DFT results

Compound; Symmetry; Case; Method; Magnetization M [Bohr magnetons per atom]
Sr3Co2O5Br2; I4/mmm; -; DFT (LDA); 0.25
vanadium niobium oxide VNbO4; P-4m2; using the ScNbO4 cell parameters; DFT-PBEsol; 0.33
FeAu7; Im-3m; -; DFT-PBE; 0.41
Ti3InO6; R3; -; DFT-PBEsol; 0.27